Relaxed structures from a DFT study of Cu on Si's site at the Si core of the 90° Shockley partial in SiC (F-43m)

They can include metastable forms and reference structures, such as a clean host or a free molecule. Learned potentials proposed many of the starting structures, and made any amorphous part.

The defect in the dipole's cell (C288CuSi287, charge +1), relaxed in r2SCAN:
576
Lattice="15.0888 -15.1411 0.0158 16.9147 15.1411 -0.0209 0 0 12.3218" pbc="T T T"
C 8.442 -7.884 0.015
Si 15.608 -7.254 0.006
C 15.643 -5.364 0.006
C 20.928 -5.38 0.008
Si 22.701 -4.784 0.024
Si 6.608 -4.699 0.008
Si 17.431 -4.735 0.004
C 22.753 -2.899 0.025
C 27.849 -2.915 0.006
C 17.534 -2.845 0.002
Si 2.891 -2.2 0.004
Si 14.022 -2.199 0.001
C 2.666 -0.307 0
C 14.263 -0.312 -0.001
Si 6.114 0.397 0.028
C 16.267 2.211 -0.001
C 27.272 2.158 0.002
C 5.885 2.268 0.001
C 11.044 2.334 0.006
Si 18.074 2.842 -0.005
Si 12.814 2.896 0.005
C 18.15 4.733 0.001
C 23.548 4.681 0.027
C 12.858 4.76 0.01
Si 25.351 5.328 0.003
Si 9.345 5.398 -0.002
Si 14.626 5.377 0.005
Si 19.948 5.353 0.004
C 9.342 7.249 0.004
C 14.635 7.255 0.007
C 19.967 7.254 0.001
Si 11.106 7.858 0.023
Si 16.401 7.888 0
Si 21.757 7.885 0.005
C 11.084 9.719 0.049
C 16.367 9.776 -0.006
C 21.737 9.792 -0.006
Si 12.83 10.358 0.006
Si 18.133 10.409 -0.009
C 7.863 -0.314 0.061
Si 10.909 0.502 0.108
Si 23.543 2.754 0.064
Si 24.524 -2.322 0.171
C 25.058 -0.498 0.605
C 26.594 -0.492 1.314
Si 8.747 0.534 1.356
C 13.06 -12.935 1.541
Si 14.82 -12.295 1.544
C 14.742 -10.406 1.545
C 20.032 -10.36 1.534
Si 11.132 -9.805 1.549
Si 16.509 -9.77 1.545
C 11.13 -7.887 1.545
C 16.493 -7.885 1.545
C 21.775 -7.872 1.545
Si 12.929 -7.254 1.547
Si 18.263 -7.251 1.544
C 12.963 -5.351 1.547
C 18.292 -5.37 1.544
C 7.552 -5.3 1.546
Si 20.066 -4.751 1.547
Si 9.371 -4.674 1.518
Si 14.77 -4.73 1.546
C 20.147 -2.868 1.541
C 14.871 -2.836 1.547
C 9.421 -2.75 1.474
Si 11.324 -2.167 1.531
Si 16.691 -2.205 1.54
C 22.168 -0.381 1.489
C 16.922 -0.318 1.525
Si 18.753 0.311 1.498
Si 30.183 0.313 1.501
C 3.265 2.231 1.529
C 13.636 2.223 1.544
C 18.954 2.199 1.528
C 8.444 2.341 1.515
Si 26.271 2.726 1.55
Si 20.792 2.803 1.533
Si 4.981 2.917 1.523
Si 15.421 2.852 1.542
C 15.492 4.737 1.544
C 20.844 4.708 1.542
C 26.245 4.665 1.537
C 10.219 4.798 1.548
Si 6.694 5.418 1.521
Si 17.274 5.369 1.541
C 17.291 7.26 1.541
C 22.667 7.251 1.547
Si 13.749 7.876 1.549
Si 19.072 7.89 1.539
C 13.717 9.752 1.548
C 19.045 9.788 1.533
Si 15.466 10.396 1.535
Si 20.825 10.429 1.533
C 15.378 12.283 1.52
Si 17.117 12.93 1.517
C 16.907 14.823 1.501
Si 23.547 -7.285 1.555
Si 7.545 -7.236 1.557
C 23.543 -5.44 1.562
Si 25.293 -4.834 1.627
C 3.834 -2.813 1.551
Si 21.923 -2.271 1.554
Si 26.967 -2.327 1.553
Si 5.617 -2.14 1.558
C 5.332 -0.25 1.588
C 11.701 -0.296 1.581
Si 3.488 0.349 1.552
Si 13.481 0.339 1.552
Si 10.201 2.955 1.551
Si 22.653 5.326 1.566
Si 11.989 5.386 1.551
C 11.989 7.246 1.56
C 25.265 -2.991 1.716
C 24.383 2.107 1.655
Si 23.918 0.232 1.868
Si 8.607 -2.116 3.041
C 9.135 -0.286 2.983
C 29.288 -0.335 3.004
Si 21.336 0.269 3.019
Si 27.406 0.265 2.959
Si 7.57 2.976 3.045
C 15.718 -12.926 3.084
Si 17.463 -12.282 3.088
C 12.053 -10.422 3.086
C 17.396 -10.401 3.086
Si 13.836 -9.782 3.085
Si 19.148 -9.754 3.084
C 8.443 -7.888 3.094
C 13.824 -7.886 3.086
C 19.132 -7.885 3.086
Si 15.608 -7.256 3.086
Si 20.894 -7.265 3.086
Si 10.238 -7.238 3.086
C 15.643 -5.365 3.086
C 20.902 -5.411 3.088
C 10.259 -5.311 3.077
Si 22.669 -4.841 3.094
Si 12.08 -4.708 3.089
Si 17.43 -4.736 3.085
Si 6.655 -4.643 3.09
C 22.675 -3.017 3.091
C 27.852 -2.9 3.1
C 12.161 -2.805 3.098
C 17.529 -2.848 3.082
C 6.653 -2.666 3.085
Si 2.87 -2.2 3.08
Si 14.018 -2.194 3.092
Si 19.322 -2.224 3.079
C 2.626 -0.307 3.07
C 14.273 -0.308 3.106
C 19.537 -0.335 3.058
Si 0.826 0.324 3.06
Si 16.093 0.325 3.082
Si 10.884 0.355 3.126
C 11.02 2.241 3.076
C 16.278 2.212 3.079
C 21.654 2.156 3.096
C 27.247 2.163 3.062
C 5.821 2.361 3.07
Si 18.083 2.841 3.074
Si 29.036 2.819 3.056
Si 12.793 2.861 3.087
C 12.846 4.739 3.089
C 18.156 4.735 3.079
C 23.545 4.679 3.127
C 7.576 4.82 3.057
Si 25.352 5.324 3.085
Si 9.342 5.411 3.083
Si 14.62 5.366 3.085
Si 19.955 5.356 3.082
C 14.63 7.246 3.086
C 9.339 7.26 3.087
C 19.977 7.263 3.079
Si 11.109 7.853 3.105
Si 16.397 7.883 3.081
Si 21.772 7.901 3.083
C 11.093 9.704 3.131
C 16.362 9.771 3.075
C 21.765 9.828 3.073
Si 12.829 10.361 3.094
Si 18.126 10.405 3.071
C 18.03 12.295 3.059
Si 14.47 12.917 3.052
Si 6.009 0.511 3.186
Si 23.532 2.755 3.185
Si 24.357 -2.345 3.268
C 23.842 -0.512 3.732
Si 8.103 0.522 4.263
C 22.301 -0.501 4.405
C 26.738 -0.379 4.545
C 13.042 -12.939 4.619
Si 14.81 -12.3 4.624
C 14.737 -10.41 4.627
C 20.029 -10.36 4.634
Si 11.151 -9.784 4.628
Si 16.504 -9.773 4.627
C 11.141 -7.876 4.624
C 16.489 -7.887 4.628
C 21.776 -7.87 4.627
Si 18.259 -7.254 4.627
Si 23.547 -7.276 4.641
Si 7.544 -7.239 4.634
Si 12.935 -7.249 4.626
C 12.969 -5.351 4.625
C 18.286 -5.376 4.627
C 23.545 -5.424 4.647
C 7.551 -5.306 4.629
Si 20.06 -4.765 4.627
Si 9.366 -4.673 4.628
Si 14.773 -4.729 4.627
C 20.133 -2.891 4.623
C 3.81 -2.834 4.615
C 14.877 -2.838 4.628
C 9.406 -2.743 4.63
Si 21.905 -2.327 4.613
Si 26.962 -2.271 4.631
Si 5.576 -2.151 4.615
Si 16.692 -2.205 4.624
C 5.162 -0.284 4.65
C 16.92 -0.318 4.623
Si 3.417 0.337 4.626
Si 18.732 0.315 4.604
Si 30.157 0.31 4.565
C 3.254 2.229 4.616
C 13.637 2.222 4.626
C 18.941 2.204 4.618
C 8.435 2.329 4.561
Si 15.422 2.849 4.621
Si 20.771 2.817 4.621
Si 26.341 2.805 4.635
Si 4.973 2.916 4.617
Si 10.194 2.913 4.609
C 15.492 4.735 4.623
C 20.837 4.718 4.627
C 26.281 4.709 4.62
C 10.215 4.774 4.614
Si 22.646 5.336 4.648
Si 6.694 5.416 4.603
Si 11.985 5.377 4.631
Si 17.274 5.365 4.62
C 11.987 7.24 4.641
C 17.289 7.255 4.62
C 22.664 7.255 4.628
Si 13.749 7.87 4.628
Si 19.07 7.884 4.619
C 13.718 9.744 4.627
C 19.038 9.779 4.611
Si 15.464 10.397 4.614
Si 20.816 10.417 4.609
C 15.373 12.287 4.599
Si 17.112 12.93 4.596
C 16.895 14.824 4.575
Si 25.302 -4.822 4.685
C 25.28 -2.971 4.74
Si 11.298 -2.157 4.658
C 11.599 -0.272 4.704
Si 13.439 0.341 4.657
C 24.558 2.141 4.74
Si 24.99 0.259 4.952
C 7.794 -0.294 5.925
Si 21.508 0.259 6.049
Si 8.315 -2.145 6.092
C 19.624 -0.338 6.104
C 29.368 -0.339 6.123
Si 27.57 0.263 6.079
Si 6.041 0.36 6.138
C 21.686 2.157 6.138
C 5.877 2.253 6.134
Si 7.586 2.951 6.104
C 7.576 4.8 6.131
Si 18.128 10.406 6.15
C 18.033 12.297 6.14
Si 14.474 12.908 6.141
C 15.714 -12.927 6.167
Si 17.46 -12.283 6.167
C 12.056 -10.416 6.17
C 17.398 -10.398 6.169
Si 13.838 -9.779 6.17
Si 19.15 -9.744 6.168
C 8.443 -7.886 6.175
C 13.824 -7.883 6.168
C 19.139 -7.872 6.169
Si 15.608 -7.254 6.168
Si 20.907 -7.251 6.169
Si 10.241 -7.245 6.166
C 15.643 -5.363 6.169
C 20.927 -5.38 6.172
C 10.27 -5.331 6.156
Si 22.7 -4.784 6.186
Si 6.6 -4.707 6.166
Si 12.087 -4.716 6.168
Si 17.431 -4.734 6.167
C 22.753 -2.899 6.186
C 27.849 -2.915 6.167
C 6.523 -2.814 6.155
C 12.185 -2.821 6.172
C 17.533 -2.845 6.164
Si 2.875 -2.203 6.161
Si 14.025 -2.198 6.171
Si 19.333 -2.221 6.156
C 2.623 -0.312 6.177
C 14.273 -0.313 6.181
Si 0.812 0.322 6.156
Si 16.079 0.323 6.162
C 16.27 2.211 6.164
C 27.271 2.157 6.164
C 11.073 2.351 6.157
Si 18.075 2.842 6.158
Si 23.543 2.754 6.225
Si 29.047 2.829 6.153
Si 12.824 2.903 6.164
C 18.15 4.732 6.163
C 23.548 4.679 6.188
C 12.866 4.768 6.169
Si 25.351 5.326 6.163
Si 9.344 5.397 6.152
Si 14.629 5.38 6.165
Si 19.948 5.351 6.165
C 9.34 7.248 6.161
C 14.636 7.257 6.168
C 19.965 7.25 6.162
Si 11.105 7.857 6.182
Si 16.401 7.888 6.16
Si 21.754 7.881 6.165
C 11.083 9.718 6.209
C 16.364 9.775 6.155
C 21.73 9.784 6.152
Si 12.829 10.358 6.166
Si 24.524 -2.322 6.332
Si 10.901 0.506 6.282
C 25.058 -0.499 6.766
Si 8.782 0.518 7.249
C 26.593 -0.493 7.475
C 9.39 -2.731 7.62
C 8.456 2.329 7.609
C 13.059 -12.935 7.706
Si 14.819 -12.295 7.708
C 14.742 -10.407 7.709
C 20.04 -10.38 7.699
Si 11.132 -9.806 7.712
Si 16.507 -9.77 7.708
C 11.13 -7.887 7.709
C 16.492 -7.885 7.708
C 21.778 -7.885 7.706
Si 12.929 -7.255 7.71
Si 18.263 -7.251 7.709
Si 23.547 -7.29 7.715
Si 7.543 -7.24 7.716
C 12.964 -5.353 7.711
C 18.292 -5.37 7.708
C 23.543 -5.444 7.722
C 7.547 -5.308 7.703
Si 20.066 -4.753 7.71
Si 9.361 -4.666 7.673
Si 14.77 -4.731 7.71
C 20.147 -2.869 7.703
C 3.823 -2.823 7.706
C 14.873 -2.838 7.713
Si 21.923 -2.272 7.716
Si 26.967 -2.328 7.715
Si 5.605 -2.18 7.71
Si 11.312 -2.151 7.695
Si 16.691 -2.206 7.704
C 22.168 -0.382 7.65
C 5.342 -0.283 7.733
C 16.925 -0.319 7.692
Si 3.468 0.345 7.705
Si 13.459 0.332 7.732
Si 18.754 0.31 7.662
Si 30.18 0.312 7.67
C 3.274 2.227 7.69
C 13.633 2.221 7.709
C 18.954 2.198 7.691
Si 26.27 2.725 7.711
Si 15.416 2.849 7.705
Si 20.791 2.802 7.695
Si 4.999 2.895 7.663
Si 10.199 2.961 7.681
C 15.49 4.736 7.706
C 20.843 4.707 7.704
C 26.244 4.664 7.698
C 10.219 4.804 7.701
Si 22.652 5.323 7.727
Si 6.703 5.399 7.678
Si 11.989 5.388 7.707
Si 17.272 5.366 7.703
C 11.99 7.248 7.719
C 22.665 7.247 7.708
C 17.289 7.258 7.702
Si 13.749 7.876 7.709
Si 19.069 7.886 7.7
C 13.716 9.752 7.71
C 19.04 9.783 7.693
Si 15.465 10.396 7.696
Si 20.818 10.418 7.69
C 15.376 12.282 7.683
Si 17.115 12.929 7.68
C 16.901 14.822 7.676
Si 25.292 -4.835 7.788
C 11.687 -0.288 7.77
C 24.383 2.106 7.817
C 25.264 -2.993 7.877
Si 23.918 0.232 8.029
C 8.901 -0.253 8.938
Si 27.404 0.265 9.122
C 15.728 -12.927 9.247
Si 17.474 -12.283 9.248
C 12.053 -10.423 9.248
C 17.402 -10.403 9.247
Si 13.835 -9.782 9.247
Si 19.155 -9.764 9.244
C 13.824 -7.887 9.248
C 19.135 -7.893 9.246
Si 15.608 -7.256 9.247
Si 20.898 -7.274 9.246
Si 10.234 -7.233 9.245
C 15.644 -5.367 9.247
C 20.904 -5.417 9.249
C 10.252 -5.301 9.234
Si 6.646 -4.661 9.245
Si 12.076 -4.705 9.249
Si 17.43 -4.736 9.247
C 17.531 -2.849 9.244
C 6.631 -2.706 9.235
Si 2.878 -2.205 9.243
Si 19.323 -2.224 9.24
Si 8.533 -2.097 9.18
C 2.654 -0.309 9.243
C 19.54 -0.336 9.219
C 29.285 -0.336 9.169
Si 0.835 0.324 9.229
Si 16.089 0.323 9.248
Si 21.337 0.268 9.18
C 16.273 2.21 9.242
C 27.247 2.163 9.224
C 5.87 2.3 9.218
C 10.99 2.256 9.228
Si 18.08 2.839 9.236
Si 29.036 2.819 9.219
Si 7.622 2.911 9.189
Si 12.774 2.86 9.24
C 12.841 4.739 9.248
C 18.154 4.733 9.24
C 7.585 4.782 9.211
Si 25.352 5.324 9.246
Si 9.344 5.401 9.239
Si 14.616 5.365 9.244
Si 19.953 5.354 9.243
C 14.629 7.246 9.247
C 9.338 7.253 9.247
C 19.974 7.26 9.239
Si 16.397 7.883 9.241
Si 21.768 7.896 9.243
C 16.363 9.771 9.236
C 21.758 9.818 9.232
Si 18.127 10.405 9.232
C 18.036 12.297 9.222
Si 14.469 12.917 9.215
C 8.441 -7.887 9.255
Si 22.67 -4.844 9.255
C 22.675 -3.019 9.252
C 27.852 -2.902 9.262
C 12.152 -2.804 9.258
Si 14.013 -2.194 9.253
C 14.271 -0.31 9.272
Si 10.749 0.384 9.253
Si 5.998 0.482 9.266
C 21.655 2.155 9.258
Si 23.532 2.755 9.346
C 23.545 4.679 9.288
Si 11.108 7.85 9.265
C 11.092 9.701 9.292
Si 12.829 10.36 9.255
Si 24.356 -2.347 9.429
C 23.842 -0.513 9.893
C 22.302 -0.502 10.566
Cu 8.23 0.416 10.584
C 26.736 -0.38 10.706
Si 30.159 0.31 10.727
C 16.902 14.824 10.737
C 13.046 -12.938 10.779
Si 14.814 -12.3 10.784
C 14.739 -10.41 10.787
C 20.045 -10.377 10.786
Si 11.15 -9.782 10.789
Si 16.506 -9.773 10.787
C 11.139 -7.873 10.784
C 16.49 -7.888 10.787
C 21.782 -7.883 10.786
Si 18.26 -7.256 10.785
Si 23.549 -7.28 10.803
Si 7.543 -7.239 10.796
Si 12.934 -7.249 10.786
C 12.968 -5.351 10.783
C 18.287 -5.377 10.787
C 23.545 -5.427 10.808
C 7.547 -5.306 10.789
Si 20.06 -4.766 10.786
Si 25.302 -4.824 10.846
Si 9.356 -4.66 10.782
Si 14.772 -4.731 10.786
C 20.134 -2.893 10.784
C 3.829 -2.823 10.779
C 14.877 -2.841 10.786
C 9.381 -2.714 10.778
Si 21.905 -2.328 10.773
Si 26.961 -2.271 10.792
Si 5.61 -2.173 10.775
Si 11.274 -2.158 10.806
Si 16.692 -2.206 10.783
C 5.318 -0.278 10.794
C 11.513 -0.266 10.835
C 16.924 -0.32 10.783
Si 3.472 0.349 10.78
Si 13.412 0.345 10.798
Si 18.734 0.314 10.765
C 3.283 2.23 10.772
C 13.617 2.223 10.784
C 18.941 2.203 10.779
C 8.432 2.39 10.759
Si 15.413 2.848 10.78
Si 20.772 2.817 10.782
Si 26.341 2.806 10.796
Si 5.009 2.9 10.786
Si 10.182 2.919 10.771
C 15.487 4.735 10.784
C 20.837 4.718 10.788
C 26.28 4.71 10.781
C 10.216 4.783 10.78
Si 22.646 5.337 10.809
Si 6.71 5.397 10.762
Si 11.985 5.378 10.79
Si 17.272 5.365 10.781
C 11.988 7.241 10.802
C 17.289 7.256 10.781
C 22.663 7.256 10.789
Si 13.749 7.87 10.789
Si 19.071 7.885 10.78
C 13.719 9.744 10.789
C 19.043 9.783 10.772
Si 15.466 10.397 10.775
Si 20.822 10.419 10.771
C 15.376 12.288 10.76
Si 17.117 12.931 10.758
C 25.279 -2.973 10.901
C 24.558 2.141 10.901
Si 24.989 0.259 11.114
Si 21.509 0.259 12.209
Si 27.57 0.264 12.239
C 15.723 -12.927 12.322
Si 17.469 -12.283 12.327
C 12.057 -10.415 12.33
C 17.402 -10.399 12.325
Si 13.838 -9.778 12.329
Si 19.154 -9.745 12.322
C 13.824 -7.883 12.328
C 19.141 -7.873 12.323
Si 20.909 -7.252 12.326
Si 10.239 -7.242 12.324
C 10.267 -5.325 12.311
Si 12.086 -4.716 12.322
C 6.541 -2.798 12.323
C 12.18 -2.818 12.32
Si 19.334 -2.221 12.315
Si 8.348 -2.143 12.301
C 19.626 -0.339 12.264
C 29.367 -0.339 12.281
Si 0.832 0.324 12.306
Si 16.078 0.323 12.312
C 21.687 2.157 12.298
Si 29.047 2.83 12.312
Si 7.596 2.952 12.292
C 7.579 4.807 12.311
C 18.044 12.302 12.301
Si 14.475 12.908 12.301
